{"compound": "α-quartz SiO2(0001) with 9.7 geminal silanols per nm²", "system": "surface O atom (bonded to H and Si, and to In of the adsorbate; donating an H bond to O; 0.2 Å below the adsorbate-free surface's top heavy atom) beside intact adsorbed InCl3, coverage 0.70 per nm²", "method": "HSE06 ΔSCF on r²SCAN+rVV10 geometries", "remark": "its lab check passed, but had no case like this", "O 1s binding energy (referenced to the vacuum level of the adsorbate-free surface, calibrated to one measured line) [eV]": 538.79, "O 1s core-level shift with respect to the substrate line [eV]": 0.81}
{"compound": "amorphous HfO2 surface at a coverage of 6.7 OH per nm²", "system": "surface O atom (bonded to H and Hf, and to Ta of the adsorbate; donating an H bond to O; 1.7 Å below the adsorbate-free surface's top heavy atom) beside the adsorbed product of the step O-H* + TaCl5 → O-TaCl4* + HCl, coverage 0.84 per nm²", "method": "PBEsol ΔSCF on r²SCAN+rVV10 geometries", "remark": "its lab check passed, but had no case like this; one small patch, and a learned potential made the glass; the product may have lower forms", "O 1s binding energy (referenced to the vacuum level of the adsorbate-free surface, calibrated to one measured line) [eV]": 536.34, "O 1s core-level shift with respect to the substrate line [eV]": 1.82}
{"compound": "bare (0001) surface of α-Al2O3", "system": "surface O atom (bonded to H and 3 Al; 0.1 Å below the adsorbate-free surface's top heavy atom) beside the adsorbed product of the step H2 → H* + H* (H2 dissociates at a bond to H), coverage 0.73 per nm²", "method": "r²SCAN ΔSCF on r²SCAN+rVV10 geometries", "remark": "the product may have lower forms", "O 1s binding energy (referenced to the vacuum level of the adsorbate-free surface, calibrated to one measured line) [eV]": 537.83, "O 1s core-level shift with respect to the substrate line [eV]": 2.50, "initial-state component of the O 1s binding energy shift with respect to the substrate line [eV]": 1.69, "final-state term of ΔEB(O 1s) relative to the substrate peak [eV]": 0.81}